Simulation summary

r2SCAN+rVV10 gives a surface Ge atom (bonded to H and 3 Ge; level with the surface's top heavy atom; one of 12 alike) of Ge(110), with one H on each top Ge atom a Ge–H bond length of 1.54 Å, a Ge-Ge bond length (min) of 2.43 Å and a longest Ge-Ge bond distance of 2.44 Å.
r2SCAN+rVV10 predicts that a surface Ge atom (bonded to H and 2 Si, and to F of the adsorbate; level with the adsorbate-free surface's top heavy atom) beside reacted XeF2 (split into Xe (with no bond to the surface), F (on Si) and F (on Ge)) on H:Si0.5Ge0.5(100)-(2×1) with both atoms of every dimer singly H-terminated (surface coverage 0.82 nm⁻²) (remark: one random arrangement of the alloy; other products may be lower) has a Ge–H bond length of 1.53 Å, a shortest Ge-Si bond distance of 2.39 Å, a longest Ge–Si bond of 2.40 Å and a Ge–F bond length to the adsorbate of 1.79 Å.
r2SCAN+rVV10 gives a Ge atom (bonded to 3 H and Ge; one of 2 alike) of gaseous digermane (Ge2H6) (gas phase, single molecule) a Ge–H bond length of 1.52 Å and a r(Ge-Ge) of 2.40 Å.